First-principles data

formula	theory	remark	result
single Zr atom adsorbed at an A-type, square-microfaceted step of Os(0001)	DFT (PBEsol)	the same calculation in r2SCAN+rVV10 missed its lab check on barriers	hopping barrier on the upper terrace 0.385 eV; hopping barrier along the step's foot 0.731 eV; barrier for descending the step by a hop, from its upper edge 0.742 eV; Ehrlich-Schwoebel barrier by a hop (descent saddle less terrace saddle) 0.727 eV; barrier for descending the step by exchange, from its upper edge 1.033 eV; Ehrlich-Schwoebel barrier by exchange (descent saddle less terrace saddle) 1.018 eV
single Rh adatom at a close-packed step of V(110)	DFT (PBEsol)	the same calculation in r2SCAN+rVV10 missed its lab check on barriers; the adatom is metastable, as it's lower once it enters or rearranges the surface	hopping barrier on the upper terrace 0.348 eV; hopping barrier along the step's foot 0.377 eV; barrier for descending the step by a hop, from its upper edge 1.442 eV; Ehrlich-Schwoebel barrier by a hop (descent saddle less terrace saddle) 1.212 eV; barrier for descending the step by exchange, from its upper edge 0.382 eV; Ehrlich-Schwoebel barrier by exchange (descent saddle less terrace saddle) 0.151 eV
a single Ru adatom at a close-packed step of Ag(100)	RPBE	the same calculation in r2SCAN+rVV10 missed its lab check on barriers; the adatom is metastable, as it's lower once it enters or rearranges the surface	hopping barrier on the upper terrace 0.736 eV; hopping barrier along the step's foot 0.436 eV; barrier for descending the step by a hop, from its upper edge 0.967 eV; Ehrlich-Schwoebel barrier by a hop (descent saddle less terrace saddle) 0.234 eV; barrier for descending the step by exchange, from its upper edge 0.207 eV; Ehrlich-Schwoebel barrier by exchange (descent saddle less terrace saddle) -0.526 eV
a single Zr adatom at a B step (with a triangular microfacet) of Au(111)	r²SCAN+rVV10	this method missed its lab check on barriers	hopping barrier on the upper terrace 0.086 eV
lone Ta adatom on stepped Zn(0001) at the B step (triangular microfacet)	RPBE	the same calculation in r2SCAN+rVV10 missed its lab check on barriers	hopping barrier on the upper terrace 1.206 eV
a single Sb adatom at a close-packed step of Rh(100)	r²SCAN+rVV10	this method missed its lab check on barriers; the program warned about an electronic state; the slab's magnetism may be an artefact	hopping barrier on the upper terrace 1.058 eV; hopping barrier along the step's foot 0.632 eV; barrier for descending the step by a hop, from its upper edge 1.432 eV; Ehrlich-Schwoebel barrier by a hop (descent saddle less terrace saddle) 0.459 eV; barrier for descending the step by exchange, from its upper edge 1.430 eV; Ehrlich-Schwoebel barrier by exchange (descent saddle less terrace saddle) 0.457 eV
single Sn adatom at a close-packed step of Cu(100)	DFT (PBEsol)	the same calculation in r2SCAN+rVV10 missed its lab check on barriers	hopping barrier on the upper terrace 0.482 eV; hopping barrier along the step's foot 0.225 eV; barrier for descending the step by a hop, from its upper edge 0.897 eV; Ehrlich-Schwoebel barrier by a hop (descent saddle less terrace saddle) 0.418 eV; barrier for descending the step by exchange, from its upper edge 0.478 eV; Ehrlich-Schwoebel barrier by exchange (descent saddle less terrace saddle) -0.001 eV
lone Nb adatom on stepped Pt(111) at the B step (triangular microfacet)	r²SCAN+rVV10	this method missed its lab check on barriers; the adatom is metastable, as it's lower once it enters or rearranges the surface; the slab's magnetism may be an artefact	hopping barrier on the upper terrace 0.209 eV; hopping barrier along the step's foot 0.635 eV; barrier for descending the step by a hop, from its upper edge 0.923 eV; Ehrlich-Schwoebel barrier by a hop (descent saddle less terrace saddle) 0.987 eV; barrier for descending the step by exchange, from its upper edge 0.085 eV; Ehrlich-Schwoebel barrier by exchange (descent saddle less terrace saddle) 0.149 eV
single Al adatom at an A-type step on Al(111) with Cu in every other edge site	DFT (PBEsol)	the same calculation in r2SCAN+rVV10 missed its lab check on barriers; the added element's arrangement is assumed	hopping barrier on the upper terrace 0.085 eV; hopping barrier along the step's foot 0.459 eV; barrier for descending the step by a hop, from its upper edge 0.000 eV; Ehrlich-Schwoebel barrier by a hop (descent saddle less terrace saddle) 0.009 eV; barrier for descending the step by exchange, from its upper edge 0.000 eV; Ehrlich-Schwoebel barrier by exchange (descent saddle less terrace saddle) 0.009 eV
a single Sn adatom at an A step (with a square microfacet) of Re(0001)	RPBE	the same calculation in r2SCAN+rVV10 missed its lab check on barriers	hopping barrier on the upper terrace 0.031 eV; hopping barrier along the step's foot 0.538 eV; barrier for descending the step by a hop, from its upper edge 0.152 eV; Ehrlich-Schwoebel barrier by a hop (descent saddle less terrace saddle) 0.230 eV; barrier for descending the step by exchange, from its upper edge 0.599 eV; Ehrlich-Schwoebel barrier by exchange (descent saddle less terrace saddle) 0.677 eV
lone Mg adatom on stepped Ru(0001) at the B step (triangular microfacet)	r²SCAN+rVV10	this method missed its lab check on barriers; the slab's magnetism may be an artefact	hopping barrier on the upper terrace 0.070 eV; hopping barrier along the step's foot 0.258 eV; barrier for descending the step by a hop, from its upper edge 0.655 eV; Ehrlich-Schwoebel barrier by a hop (descent saddle less terrace saddle) 0.744 eV
single Pd adatom at a close-packed step of Nb(110)	RPBE	the same calculation in r2SCAN+rVV10 missed its lab check on barriers; the slab's magnetism may be an artefact	hopping barrier on the upper terrace 0.411 eV; hopping barrier along the step's foot 0.405 eV; barrier for descending the step by a hop, from its upper edge 0.878 eV; Ehrlich-Schwoebel barrier by a hop (descent saddle less terrace saddle) 0.594 eV; barrier for descending the step by exchange, from its upper edge 0.905 eV; Ehrlich-Schwoebel barrier by exchange (descent saddle less terrace saddle) 0.620 eV
single Pt atom adsorbed at an A-type, square-microfaceted step of Ir(111)	DFT (PBEsol)	the same calculation in r2SCAN+rVV10 missed its lab check on barriers	hopping barrier on the upper terrace 0.283 eV; hopping barrier along the step's foot 0.912 eV; barrier for descending the step by a hop, from its upper edge 0.390 eV; Ehrlich-Schwoebel barrier by a hop (descent saddle less terrace saddle) -0.154 eV; barrier for descending the step by exchange, from its upper edge 0.820 eV; Ehrlich-Schwoebel barrier by exchange (descent saddle less terrace saddle) 0.276 eV